Calculated properties

a-Ta₂O₅, reaction Ta-O + H2O → Ta-OH + H-O of one molecule with one Ta-O bond, at one 1.85 Å bond picked for a low transition state, with the attacked Ta bonded to 5 O, and the leaving O to 2 Ta at an angle of 134° to the bond by PBE0-D3(BJ) on r2SCAN+rVV10 geometries (remark: a learned potential made the glass) → computed band gap Eg at Γ of the pristine host (no molecule present) 5.48 eV, computed HOMO–LUMO gap of the reactant-complex cell at Γ 5.47 eV
tetragonal Ge₃LaRu in I4mm, No. 107, r2SCAN structure by PBEsol + Boltzmann transport with a constant relaxation time (remark: the same calculation in r2SCAN missed its lab check on Hall coefficients for a constant mean free path) → ordinary Hall coefficient for B ∥ a and ωcτ ≪ 1 at 295 K (RH < 0 for electrons) 2.09 ×10⁻¹⁰ m³/C, RH (ordinary, B → 0, B ∥ c, T = 295 K, negative if electron-like) 3.99 ×10⁻¹⁰ m³/C, orientationally averaged weak-field ordinary Hall coefficient at 295 K 2.72 ×10⁻¹⁰ m³/C
aqueous acid attack by H₃O⁺ on cluster-modeled SiO₂ (Si(OSiH₃)₃-OSiH₃) with hydrolytic Si-O bond rupture, 3 further explicit waters, etchant at 1 mol/L, associative path by ωB97M-V/C-PCM//B3LYP-D4 (remark: this method missed its lab check; the vibrations don't confirm a saddle; probably too high, as the hydronium must stay beside the bond) → G_rel of the 1st TS (forming Si–O bond, 25 °C, zero at separated reactants) 109.2 kJ/mol
GaN, silicon atom occupying a nitrogen lattice site, net spin 1 μB at charge +4 and 0 μB at charge +3, in a metastable form at charge +4 by DFT-r2SCAN (remark: it has rearranged away from the named sites; one charge is never the lowest (negative U); the same atoms are lower as another defect; an unsure charge correction) → mass-weighted structural difference ΔQ = (Σ mi ΔR_i²)^½ between charge states +4 and +3 2.72 amu^½ Å, maximum atomic displacement between charge states +4 and +3 0.16 Å
gas-phase reaction MnI(CO)5 → MnI(CO)4 + CO by PBE0-D3(BJ) (remark: this method missed its lab check) → bond dissociation enthalpy at 298 K 133.7 kJ/mol, reaction entropy change at 298 K, 1 bar 169 J/(mol K)
beta-N₄Si₃, germanium atom occupying a silicon lattice site paired with a nitrogen vacancy, charge -2, spin 1/2, on the N site with 3 Si at a mean 1.74 Å, about Cs symmetry, nucleus: N with 3 Si at 1.71 to 1.75 Å, 4.63 Å from the atom with the most spin, mean of 2 alike by r2SCAN on HSE06 geometries (remark: in a test radical the isotropic part was over 25% off the all-electron value) → ¹⁴N isotropic hyperfine coupling constant 2.47 MHz, dipolar hyperfine coupling T of ¹⁴N (A∥ = A_iso + 2T) 0.20 MHz
Ir by DFT-r2SCAN (remark: not checked against measurements) → product of bulk resistivity and electron mean free path, ρ₀λ, for constant mean free path 3.73 ×10⁻¹⁶ Ω m²
reaction AlH(iPr-amd)* → AlH* + iPr-amd* on Cu(111), iPr-amd: N,N'-diisopropylacetamidinate by harmonic transition-state theory on RPBE//rev-vdW-DF2 (remark: DFT didn't follow the whole path) → log10 of the forward rate constant in s⁻¹ at 200 °C -11.6, log10 of the forward rate constant in s⁻¹ at 300 °C -7.5, log10 of the forward rate constant in s⁻¹ at 400 °C -4.6, log10 of the reverse rate coefficient in s⁻¹ per surface site at 300 °C, for unit coverages of the reacting species 10.4